Computed values

Calculations on Bi migration by the vacancy mechanism in NbC (Fm-3m) (on C's site, paired with a vacancy of C) with RPBE on r²SCAN geometries (remark: not checked against measurements; the ideal crystal is unstable in this method; activation energies built on it missed their lab check) yield a migration energy for three-dimensional diffusion of 3.12 eV and an energy of the highest solute–vacancy exchange transition state above the lowest-energy solute–vacancy pair of 2.66 eV.